{"compound": "Ba7W4O19", "space_group": "C2/m", "method": "r²SCANh", "V/N [Å³ per atom]": 15}